DD-r2SCAN run on wurtzite GaN [P63mc], Ca on Ga's site next to Cd on Ga's site, in its lowest form at each charge (remark: the spin is unsure; not checked against measurements) finished: relaxation volume in charge state 0 = 19.8 Å^3, formation energy sensitivity to equibiaxial tensile strain in the (001) plane for the defect with charge 0, ∂E_form/∂ε = -474 meV/%, strain coefficient of the formation energy for uniaxial stress along [100], tension positive, charge state q = 0 = -160 meV/%
r2SCAN+rVV10 run on amorphous SiO2 with one OH group per six Si atoms (Si36O75H6 model), reaction Si-OH + CH3OH → Si-OCH3 + H2O of one molecule with one Si-OH bond, at one 1.61 Å bond picked as typical, with the attacked Si bonded to 4 O, and the leaving O to 1 H and 1 Si at an angle of 122° to the bond (remark: the glass is a bond-switching model; the highest of 2 saddles) finished: zero-point correction to ETS, with the free gas and the empty glass as reference = 0.11 eV
r2SCAN ΔSCF run on zircon-type hafnium silicate, B-for-Si substitution complexed with a P-for-Si substitution, charge 0, atom: P with 4 O at 1.54 Å, part of the defect (remark: such values missed their lab check, which had only other elements) finished: P 2p core-level binding energy shift relative to substitutional P on the Si site in charge state +1 = -0.27 eV, P 2p BE shift due to initial-state effects, relative to the P-on-Si defect at q = +1 = -0.27 eV, final-state component of the P 2p CLS (vs. P_Si with q = +1) = 0.00 eV
GGA-PBEsol run on Nb atom migration along the coincidence-matched Rh(111)/TiN(111) heterointerface with Ti-terminated TiN, matched at 16:13 surface cells, rotated by 13.9°, TiN strained by -0.4% and -0.4% (remark: the same calculation in r2SCAN missed its lab check; an idealized interface; metastable, as the host can rebuild around the defect) finished: migration barrier of the Nb_Rh–V_Rh complex in the [-101] direction = 2.14 eV, migration barrier of the Nb_Rh–V_Rh complex in the [1-21] direction = 2.14 eV
LAK on r2SCAN geometries run on amorphous oxide of In and Zn in the atomic ratio 1:2, O atom (bonded to 4 In; 3.67 Å from the defect) at interstitial H (charge -1; as H on metal; nearest metals Zn at 1.8 Å, In at 2.0 Å, In at 2.1 Å, Zn at 2.9 Å and Zn at 2.9 Å) (remark: such values missed their lab check; a learned potential made the glass; usually not the lowest form at this charge; includes a lasting rearrangement of the glass; the sign means little, as η is near 1) finished: C_Q(¹⁷O) = 1.09 MHz
HSE06 band edges on the r2SCAN+rVV10 line-up run on a shorted capacitor of polar (Pca21) Hf0.5Zr0.5O2 (111) between Ru(0001) electrodes, 6 cation planes thick, ordered alloy, hcp Ru strained to fit the film, abrupt single-domain model, polarization counted from cubic fluorite, with V in place of all the outermost cations and 1/2 O added for each outermost cation at its top interface, polarized away from the top interface (remark: this method missed its lab check; sensitive to spin) finished: Φn (P pointing away from the interface) = 2.47 eV, n-type SBH (polarization into the interface) = 2.50 eV, EF − EV at the interface that the polarisation points away from = 3.22 eV, p-type Schottky barrier with polarisation pointing towards the interface = 3.20 eV
HSE run on orthorhombic hafnium oxide (HfO2) [Pca2_1], C-for-O substitution complexed with a Zr-for-Hf substitution, charge +1, spin 1/2, on the O site with 4 Hf at a mean 2.18 Å, about C1 symmetry, nucleus: O with 1 C at 1.43 Å, 3 Hf at 2.13 to 2.74 Å and 1 Zr at 2.18 Å, 1.43 Å from the atom with the most spin (remark: the electron may be partly the host's own) finished: ¹⁷O hyperfine coupling (Axx + Ayy + Azz)/3 = -12.0 MHz, anisotropic part b of the ¹⁷O hyperfine interaction (A∥ = a_iso + 2b) = -18.5 MHz, eQV_zz/h at the ¹⁷O nucleus = -7.90 MHz, nuclear quadrupole coupling asymmetry η = 0.14, atomic spin population (Voronoi partitioning) = 0.103 electrons, integrated s spin density inside the atomic PAW sphere = 0.002 electrons
RPBE//rev-vdW-DF2 run on dissociation of adsorbed MoO2I into adsorbed MoO2 and I on Mo/Si-terminated tetragonal MoSi2(110) (remark: the saddle has no imaginary mode on a rigid slab) finished: transition-state energy relative to the adsorbed reactant = 0.48 eV
HSE run on OH on Se's site in free-standing monolayer SnSe (puckered) (remark: a lower bound, as the guest's own compounds aren't counted; not checked against measurements) finished: zero-charge formation energy under tin-rich conditions, with oxygen from O2 gas and hydrogen from H2 gas = -1.33 eV, zero-charge formation energy under selenium-rich conditions, with oxygen from O2 gas and hydrogen from H2 gas = -0.55 eV
r2SCAN+rVV10 run on amorphous phase of Zr2Al2O7, reaction Zr-O + H2 → Zr-H + H-O of one molecule with one Zr-O bond, at one 2.21 Å bond picked as typical, with the attacked Zr bonded to 7 O, and the leaving O to 2 Al and 1 Zr at angles of 97° and 139° to the bond (remark: a learned potential made the glass; rough, as the saddle's unstable mode wasn't resolved; the attacked bond doesn't fully break; a higher saddle may lie on the way) finished: zero-point correction to ETS, with the free gas and the empty glass as reference = 0.22 eV
r²SCAN run on Tl-doped InGaZnO4 (R3m, 6.25% of Ga sites, 7.7×10²⁰ cm⁻³), crystal with Ga and Zn in separate layers, periodic array of neutral dopants, at the undoped r2SCAN lattice, no spin-orbit coupling (remark: not checked against measurements) finished: shift of the valence band maximum on doping, referenced to the host atomic cores = 0.017 eV, Bloch spectral weight of the VB edge = 97 %, Tl-projected weight of the valence-band edge = 0.1 %, shift of the conduction band minimum on doping, referenced to the host atomic cores = -0.099 eV, CBM spectral weight = 97 %, Tl character at the bottom of the conduction band = 5.5 %
HSE run on aluminum nitride (AlN), Li-for-Al substitution complexed with a N vacancy defect, charge -2, spin 1/2, about Cs symmetry, nucleus: N with 4 Al at 1.86 to 1.94 Å, 4.79 Å from the atom with the most spin, mean of 2 alike finished: a_iso(¹⁴N) = 24.8 MHz, ¹⁴N dipolar HFCC A_dip (A∥ = A_iso + 2A_dip) = 1.91 MHz, ¹⁴N quadrupole coupling constant e²qQ/h = 0.13 MHz, nuclear quadrupole coupling asymmetry η = 0.64, atomic spin population (Voronoi partitioning) = 0.050 electrons, integrated s spin density inside the atomic PAW sphere = 0.008 electrons
RPBE on r2SCAN+rVV10 geometries run on one Zr atom on a perfect, vacancy-free 1T-SnS2 ML sheet (freestanding) (remark: the same calculation in r2SCAN+rVV10 missed its lab check; may not be converged; a lower state that displaces an atom of the sheet isn't counted) finished: binding energy at the most stable site, relative to the free atom (positive = bound) = 5.97 eV
LDA run on 3.12 cat.% Mg-doped tetragonal ZrO2 (P42/nmc) with 1.56% compensating plus 1.56% uncompensated vacancies on the O sites, stress-free, one quasi-random Zr31MgO62 cell (remark: the same calculation in r2SCAN+rVV10 missed its lab check) finished: energy above the polar orthorhombic phase (Pca2_1) = -4.7 meV per formula unit
G0W0@ωB97X-D3(BJ)//ωB97X-D3(BJ) run on gaseous NiHF, name: fluorohydridonickel (remark: not checked against measurements) finished: vertical ionization energy from occupied level 1 (counted from the HOMO, degenerate levels as one) = 11.7 eV, vertical ionization energy from occupied level 2 (counted from the HOMO, degenerate levels as one) = 12.1 eV, vertical ionization energy from occupied level 3 (counted from the HOMO, degenerate levels as one) = 12.5 eV, vertical ionization energy from occupied level 4 (counted from the HOMO, degenerate levels as one) = 12.6 eV, vertical ionization energy from occupied level 5 (counted from the HOMO, degenerate levels as one) = 13.1 eV, vertical ionization energy from occupied level 6 (counted from the HOMO, degenerate levels as one) = 13.3 eV
LAK on r2SCAN geometries run on amorphous In-Zn oxide (In:Zn = 2:1), O atom (bonded to 3 In and 1 Zn; 3.46 Å from the defect) at interstitial H (charge +1; as a hydroxyl; nearest metals Zn at 2.3 Å, In at 2.6 Å, In at 2.7 Å, In at 2.7 Å and In at 2.8 Å) (remark: such values missed their lab check; a learned potential made the glass; the structure isn't a minimum in HSE06; the sign means little, as η is near 1) finished: C_Q(¹⁷O) = -1.42 MHz
r²SCAN run on monoclinic zirconia [P2_1/c], F-for-O substitution complexed with a Hf-for-Zr substitution, charge +1, on the O site with 3 Zr at 2.05 to 2.16 Å, atom: Hf with 6 O at 2.04 to 2.22 Å and 1 F at 2.15 Å, part of the defect finished: ground-state Bader charge of Hf = 2.65 e
HSE run on quartz-type germanium dioxide, Al-for-Ge substitution complexed with a Hf-for-Ge substitution, charge 0, spin 1/2, about C1 symmetry, nucleus: Ge with 4 O at 1.73 to 1.75 Å, 3.62 Å from the atom with the most spin (remark: HSE06, which gave the structure, may spread the hole too far; the sign means little, as η is near 1) finished: germanium-73 quadrupole coupling constant (QCC) = 11.3 MHz, nuclear quadrupole coupling asymmetry η = 0.90
PBEsol (partly with r2SCAN force constants) + T-matrix run on zinc-blende boron arsenide, W in an interstitial position, neutral (remark: not checked against measurements; from a small supercell, whose images affect the defect strongly; the force constants are rough) finished: lowest resonance frequency in phonon scattering from the phase shifts, including broad resonances = 2.9 THz
PBEsol on r2SCAN geometries run on Ge atom occupying an Cu site in amorphous Cu50Zr50, mean over sites (remark: not checked against measurements; a learned potential made the glass; only 2 sites gave a value; sites were chosen for an easy hop of the host's atom) finished: vacancy binding energy, Eb, with a neighbouring Cu vacancy (positive if attractive) = 0.05 eV
GGA-PBEsol run on α-cristobalite SiO2(101) with a single-silanol density of 4.9 nm⁻², band of the rock of CH3 bonded to N (the highest in wavenumber of 3 such; 3 modes per cell) at the reacting site after the step O-H* + Mo(NMe2)4 → O-Mo(NMe2)3* + HNMe2, 1.6 nm² cell (remark: not checked against measurements; the product may have lower forms) finished: out-of-plane IR intensity per cell = 4.4 km/mol
GGA-PBEsol run on clean (100) face of germanium with p(2×2)-ordered buckled dimers, band of the wag of CH2 bonded to C and N (mixed with the umbrella of CH3 bonded to C; 4 modes per cell) at the reacting site after the step Hf(NEtMe)4 → Hf(NEtMe)3* + NEtMe*, 1.3 nm² cell (remark: not checked against measurements; another conformer than in r2SCAN+rVV10; the product may have lower forms) finished: out-of-plane IR intensity per cell = 9.5 km/mol
r2SCAN+rVV10 run on Br-covered Ir(100) at a coverage of 6.8 Br atoms/nm², starting from the clean surface, 1.18 nm² cell (remark: from a provisional projection) finished: initial mean ICOHP of intact Ir–Ir backbonds, surface Ir later bonded to 1 added Br = -1.62 eV, avg. ICOHP (Ir–Ir back bonds, intact), after modification, surface Ir bound to 1 added Br = -1.54 eV
rev-vdW-DF2 run on elementary step *SiClI3 → *SiClI2 + *I on the Ni/Si-terminated (010) facet of NiSi in the cell setting with b < a < c (remark: this method missed its lab check; it probably has a faster way to split; no saddle, as the path falls straight to the products; a reactant or product has no intact minimum) finished: Ea,app along the proposed path (gas-phase reactant as reference) = -1.48 eV